Calculated properties

binary-encounter-Bethe (BEB) theory on G0W0 levels//ωB97X-D3(BJ) gives gaseous GeMe3(NEt2) (name: (diethylamino)trimethylgermane) (remark: not checked against measurements) an electron energy at the peak of the ionization cross section of 70 eV. binary-encounter-Bethe (BEB) theory on G0W0 levels//ωB97X-D3(BJ) predicts that gaseous ZnCl2(NMe3) (name: dichloro(trimethylamine)zinc) (remark: not checked against measurements) has an electron energy at the peak of the ionization cross section of 78 eV. binary-encounter-Bethe (BEB) theory on G0W0 levels//ωB97X-D3(BJ) gives gaseous GaI3 (name: gallium triiodide) (remark: not checked against measurements) an electron energy at the peak of the ionization cross section of 55 eV. binary-encounter-Bethe (BEB) theory on G0W0 levels//ωB97X-D3(BJ) predicts that gaseous As(NMe2) (name: (dimethylamido)arsenic) (remark: not checked against measurements; a ground state's spin is unsure) has an electron energy at the peak of the ionization cross section of 66 eV. binary-encounter-Bethe (BEB) theory on G0W0 levels//ωB97X-D3(BJ) predicts that gaseous CFClI2 (name: chlorofluorodiiodomethane) (remark: not checked against measurements) has an electron energy at the peak of the ionization cross section of 64 eV. binary-encounter-Bethe (BEB) theory on G0W0 levels//ωB97X-D3(BJ) predicts that gaseous TeI2 (name: tellurium diiodide) (remark: not checked against measurements) has an electron energy at the peak of the ionization cross section of 50 eV. binary-encounter-Bethe (BEB) theory on G0W0 levels//ωB97X-D3(BJ) predicts that gaseous SrI2 (name: strontium diiodide) (remark: not checked against measurements) has an electron energy at the peak of the ionization cross section of 46 eV. binary-encounter-Bethe (BEB) theory on G0W0 levels//ωB97X-D3(BJ) gives gaseous As(OEt)3 (name: triethoxyarsine) (remark: not checked against measurements) an electron energy at the peak of the ionization cross section of 78 eV. binary-encounter-Bethe (BEB) theory on G0W0 levels//ωB97X-D3(BJ) gives gaseous Si(OMe)3(acac) (name: (acetylacetonato)trimethoxysilane) (remark: not checked against measurements) an electron energy at the peak of the ionization cross section of 80 eV. binary-encounter-Bethe (BEB) theory on G0W0 levels//ωB97X-D3(BJ) predicts that gaseous AlCl2(OH) (name: dichloro(hydroxo)aluminium) (remark: not checked against measurements) has an electron energy at the peak of the ionization cross section of 73 eV. binary-encounter-Bethe (BEB) theory on G0W0 levels//ωB97X-D3(BJ) predicts that gaseous TeH(NEtMe) (name: (ethylmethylamido)hydridotellurium) (remark: not checked against measurements) has an electron energy at the peak of the ionization cross section of 66 eV. binary-encounter-Bethe (BEB) theory on G0W0 levels//ωB97X-D3(BJ) gives gaseous GaMe3(py) (name: trimethyl(pyridine)gallium) (remark: not checked against measurements) an electron energy at the peak of the ionization cross section of 73 eV. binary-encounter-Bethe (BEB) theory on G0W0 levels//ωB97X-D3(BJ) predicts that gaseous Ga(iPr)3 (name: triisopropylgallium) (remark: not checked against measurements) has an electron energy at the peak of the ionization cross section of 72 eV. binary-encounter-Bethe (BEB) theory on G0W0 levels//ωB97X-D3(BJ) gives gaseous As(OEt)2 (name: diethoxoarsenic) (remark: not checked against measurements) an electron energy at the peak of the ionization cross section of 76 eV. binary-encounter-Bethe (BEB) theory on G0W0 levels//ωB97X-D3(BJ) predicts that gaseous Hhfac (name: hexafluoroacetylacetone (enol)) (remark: not checked against measurements) has an electron energy at the peak of the ionization cross section of 108 eV. binary-encounter-Bethe (BEB) theory on G0W0 levels//ωB97X-D3(BJ) gives gaseous Al(nBu)Cl2 (name: butyldichloroaluminium) (remark: not checked against measurements) an electron energy at the peak of the ionization cross section of 70 eV. binary-encounter-Bethe (BEB) theory on G0W0 levels//ωB97X-D3(BJ) predicts that gaseous SnF(dmamp) (name: (1-dimethylamino-2-methyl-2-propoxo)fluorotin) (remark: not checked against measurements) has an electron energy at the peak of the ionization cross section of 77 eV. binary-encounter-Bethe (BEB) theory on G0W0 levels//ωB97X-D3(BJ) gives gaseous GaMe3(OH2) (name: aquatrimethylgallium) (remark: not checked against measurements) an electron energy at the peak of the ionization cross section of 74 eV. binary-encounter-Bethe (BEB) theory on G0W0 levels//ωB97X-D3(BJ) predicts that gaseous GeFCl3 (name: trichlorofluorogermane) (remark: not checked against measurements) has an electron energy at the peak of the ionization cross section of 76 eV. binary-encounter-Bethe (BEB) theory on G0W0 levels//ωB97X-D3(BJ) gives gaseous ZnMe(NHMe) (name: methyl(methylamido)zinc) (remark: not checked against measurements) an electron energy at the peak of the ionization cross section of 81 eV. binary-encounter-Bethe (BEB) theory on G0W0 levels//ωB97X-D3(BJ) gives gaseous SnBr4 (name: tin tetrabromide) (remark: not checked against measurements) an electron energy at the peak of the ionization cross section of 60 eV. binary-encounter-Bethe (BEB) theory on G0W0 levels//ωB97X-D3(BJ) gives gaseous InEt(hmds) (name: (bis(trimethylsilyl)amido)(ethyl)indium) (remark: not checked against measurements) an electron energy at the peak of the ionization cross section of 69 eV. binary-encounter-Bethe (BEB) theory on G0W0 levels//ωB97X-D3(BJ) predicts that gaseous GeMe(NH2)3 (name: triamino(methyl)germane) (remark: not checked against measurements) has an electron energy at the peak of the ionization cross section of 73 eV. binary-encounter-Bethe (BEB) theory on G0W0 levels//ωB97X-D3(BJ) gives gaseous PbCl3 (name: lead trichloride) (remark: not checked against measurements; too low, as an outer core shell is left out) an electron energy at the peak of the ionization cross section of 64 eV. binary-encounter-Bethe (BEB) theory on G0W0 levels//ωB97X-D3(BJ) gives gaseous nPrNH2 (name: propylamine) (remark: not checked against measurements) an electron energy at the peak of the ionization cross section of 74 eV. binary-encounter-Bethe (BEB) theory on G0W0 levels//ωB97X-D3(BJ) predicts that gaseous AlEt2Cl (name: chlorodiethylaluminium) (remark: not checked against measurements) has an electron energy at the peak of the ionization cross section of 68 eV.